{"formula": "InGa₃Al₃N₇", "sg": "R3m", "case": "point defect V_Al⁰ (site 1 of 3), 42-atom cell", "xc": "r2SCAN+rVV10", "remark": "doubtful: the moment doesn't fit the electron count, so bands are partly filled on this k-mesh", "cell spin magnetic moment [Bohr magnetons]": 2.843, "maximum local spin moment [Bohr magnetons]": 0.609}
{"formula": "As₂OS₂", "sg": "P1", "xc": "SevenNet-0+D3(BJ) (machine-learned potential)", "K_0 [GPa]": 20}
{"formula": "PbO2", "sg": "C2/m", "case": "(100) surface, 7.8 Å film", "xc": "DFT (LDA)", "remark": "doubtful: it includes the strain energy of another functional's geometry", "surface energy σ [J m⁻²]": 0.90}
{"formula": "Ba₂IrCu", "sg": "R3m", "case": "point defect V_Cu⁰, 28-atom cell", "xc": "DFT-r2SCAN", "avg. 1NN radial relaxation around the defect (+ outward, − inward) [Å]": 0.221, "maximum host-atom displacement Δr_max [Å]": 0.222}
{"formula": "MgLaRu(101̄0)", "sg": "P6̄2m", "case": "12.5 Å film", "xc": "DFT-HSE06", "computed energy gap [eV]": 0.00}
{"formula": "Pb₂FeNbO₆", "sg": "Fm3̄m", "xc": "DFT-PBEsol", "volume [Å3/atom]": 12.6}
{"formula": "Mg₆Te₅Se", "sg": "C2/m", "xc": "LAK", "remark": "doubtful", "effective mass of electrons [m0]": 0.23}
{"formula": "AuSbS₂", "sg": "P1̄", "case": "point defect V_S⁰ (site 1 of 2), 32-atom cell, from the pure elements", "xc": "r2SCAN+D3(BJ)", "formation energy [eV]": 1.59}
{"formula": "Ti₂PdS₆", "sg": "P1̄", "case": "two-dimensional (2D) nanosheet, 1 layer", "xc": "rVV10", "ionization potential [eV]": 5.71}
{"formula": "RhAl₃(0001)", "sg": "P6₃/mmc", "case": "15.5 Å film", "xc": "BLYP", "DOS within ~0.2 eV of E_F [states/eV per atom]": 0.475}
{"formula": "ScAgSe2", "sg": "P-421m", "xc": "PET-OMat-S (machine-learned potential)", "volume [Å3/atom]": 22.1}
{"formula": "In₄AlN₅(010)", "sg": "Cm", "case": "3.4 Å film", "xc": "HISS", "remark": "doubtful: the cells may differ in a second way, such as a distortion that only some of them made, so their differences needn't come from the stated change", "computed energy gap [eV]": 2.54}
{"formula": "Ta2N", "sg": "P-31m", "xc": "DFT-HSE06", "DOS within ~0.4 eV of E_F [states/eV per atom]": 0.279}
{"formula": "Ga₄Al₃AsSb₆", "sg": "Cm", "case": "point defect Zn_Ga (site 3 of 4), 1 in 12", "xc": "DFT-PBEsol", "substitution energy [eV]": 0.43}
{"formula": "VMo₂", "case": "(010)-oriented film, about 11 Å thick ({110} on the underlying cubic axes), with Cr for the outermost V", "xc": "rMS-RPBEl", "DOS within ~0.2 eV of E_F [states/eV per atom]": 0.783}
{"formula": "Mg₂Zn₄SeS₄Te", "sg": "Cm", "xc": "DFT-r2SCAN", "directionally averaged hole effective mass (harmonic mean) [m0]": 0.408, "mixing energy relative to Mg₂Zn₄Se₅Te and Mg₂Zn₄S₅Te in the Cm structure [meV/atom]": -8.607}
{"formula": "BaHgSe₂", "sg": "Pmc2₁", "case": "point defect Cl_Se (site 4 of 4), 1 in 16", "xc": "DFT-r2SCAN", "remark": "doubtful", "cell spin magnetic moment [Bohr magnetons]": 0.333, "maximum local spin moment [Bohr magnetons]": 0.052}
{"formula": "IrCo₃Ni", "sg": "R3m", "xc": "MACE-MPA-0 (machine-learned potential)", "volume [Å3/atom]": 12.0}
{"formula": "Zr2ScPt3Zn3", "sg": "Amm2", "xc": "DFT-r2SCAN", "polycrystalline transverse sound velocity [km s⁻¹]": 1.970, "Debye temperature (elastic) [K]": 255.5}
{"formula": "Ca₂MgZn₃", "sg": "P6₃/mmc", "case": "point defect Ag_Mg, 1 in 6", "xc": "DFT-HSE06", "DOS within ~0.4 eV of E_F [states/eV per atom]": 0.440}
{"formula": "Na₂PdH₆(111)", "sg": "Fm3̄m", "case": "12.5 Å film", "xc": "DFT-r2SCAN", "ionization potential [eV]": 5.96}
{"formula": "NiSiP₂", "sg": "P3m1", "case": "point defect Sn_Si, 11.1% Sn", "xc": "PBEsol+DMFT", "maximum dynamically screened moment of a d shell in the paramagnetic state [Bohr magnetons]": 0.076, "max. instantaneous d moment [Bohr magnetons]": 1.017}
{"formula": "Ni₂AuIn₄(101̄1)", "sg": "R3̄m", "case": "7.2 Å film", "xc": "DFT-r2SCAN", "DOS within ~0.2 eV of E_F [states/eV per atom]": 0.557}
{"formula": "PtAgBi₂O₆", "sg": "R3", "xc": "DFT-PBEsol", "lattice constant a [Å]": 5.755, "length of lattice vector c [Å]": 15.13}